| formula | method | remark | result |
|---|---|---|---|
| loellingite FeAs2 (010) covered by cubic ZnS (110) | r2SCAN+rVV10 | - | W_sep 1.13 J m⁻²; shortest interatomic distance across the interface 2.44 Å; dipole-induced potential shift at the interface 0.21 eV |
| Cd (0001) in contact with Al-ended AlB2 (0001) (aluminium diboride type) | r2SCAN+rVV10 | - | W_sep 0.93 J m⁻²; metal–substrate work of adhesion W_a (not exceeding 2σ_metal) 0.92 J m⁻²; angle of contact 0 °; separation between the metal and substrate slabs 2.58 Å |
| cubic Ca (111) covered by cubic YbHg (111) | r2SCAN+rVV10 | - | W_sep 1.50 J m⁻²; shortest interatomic distance across the interface 2.94 Å; contact potential difference V_CPD 0.44 eV |
| Co (0001) in contact with WSi2 (001) (molybdenum disilicide type) | r2SCAN+rVV10 | this method failed its lab check | W_sep 4.09 J m⁻²; metal–substrate work of adhesion W_a (not exceeding 2σ_metal) 4.09 J m⁻²; angle of contact 53 ° |
| I-42d MgGeP2(110) on P42/mnm SnO2(110) | r2SCAN+rVV10 | - | W_sep 1.58 J m⁻²; shortest interatomic distance across the interface 1.67 Å; dipole-induced potential shift at the interface -1.07 eV |
| Y (0001) in contact with CaF2 (110) (fluorite type) | r2SCAN+rVV10 | this method failed a lab check: a work of adhesion's change between two substrates | W_sep 0.85 J m⁻²; metal–substrate work of adhesion W_a (not exceeding 2σ_metal) 0.85 J m⁻²; angle of contact 107 ° |
| P4/mbm Mo3B2(100) on I-42d MgSiAs2(101) | r2SCAN+rVV10 | this method failed a lab check: work of separation | W_sep 2.95 J m⁻² |
| Pm-3m YAg(110) on F-43m BN(110) | r2SCAN+rVV10 | this method failed a lab check: work of separation | W_sep 1.72 J m⁻² |
| cubic K2SnCl6 (110) covered by monoclinic As2Te3 (001) | r2SCAN+rVV10 | - | W_sep 0.14 J m⁻²; shortest interatomic distance across the interface 3.19 Å; dipole-induced potential shift at the interface 0.01 eV |
| α-Pt2Si (101) covered by orthorhombic CaAg (010) | r2SCAN+rVV10 | - | W_sep 2.28 J m⁻²; shortest interatomic distance across the interface 2.65 Å; contact potential difference V_CPD -2.32 eV |
| InSe (0001) [P6_3/mmc] covered by cubic LaMg (110) | r2SCAN+rVV10 | this method failed a lab check: work of separation | W_sep 1.52 J m⁻² |
| rhombohedral MoS2 (0001) covered by orthorhombic Zn2SnO4 (101) [spinel (111)] | r2SCAN+rVV10 | - | W_sep 0.44 J m⁻²; shortest interatomic distance across the interface 2.49 Å; dipole-induced potential shift at the interface 1.88 eV |